DFT results

| compound | space group | system | functional | result |
|---|---|---|---|---|
| scandium monosulfide(11-20) | P6_3/mmc, No. 194 | 5.4 Å film | PBEsol | electronic density of states near the Fermi level (within about 0.4 eV) 0.570 states/eV per atom |
| LaY2In6 | P6/mmm, No. 191 | neutral interstitial yttrium, 27-atom cell | r2SCAN | electronic density of states near the Fermi level (within about 0.4 eV) 0.496 states/eV per atom |
| ZrAg2 | I4/mmm | Ti substituting for Zr, 1 in 9 | PBEsol | electronic density of states near the Fermi level (within about 0.4 eV) 0.550 states/eV per atom; spin polarization near the Fermi level 3.97 %; net spin magnetic moment per cell 0.515 μB; maximum local spin moment 0.647 μB |
| V6RhCu | Pm-3 | - | TM | electronic density of states near the Fermi level (within about 0.4 eV) 1.055 states/eV per atom |
| HfCoGe | P-62c, No. 190 | iridium incorporated on the cobalt sublattice (next to 6 Ge and 3 Hf), 1 in 12 | LDA | electronic density of states near the Fermi level (within about 0.4 eV) 0.449 states/eV per atom |
| SrYZn2Ga2 | C2/m, No. 12 | lanthanum incorporated on the strontium sublattice, 1 in 4 | r2SCAN | electronic density of states near the Fermi level (within about 0.4 eV) 0.382 states/eV per atom |
| silver(I) arsenate | P-43n, No. 218 | - | TPSS | electronic density of states near the Fermi level (within about 0.4 eV) 0.306 states/eV per atom |
| Pd4CuAl3 | P4/mmm | neutral Pd-on-Al antisite (14-fold site), 32-atom cell | r2SCAN | electronic density of states near the Fermi level (within about 0.4 eV) 0.331 states/eV per atom |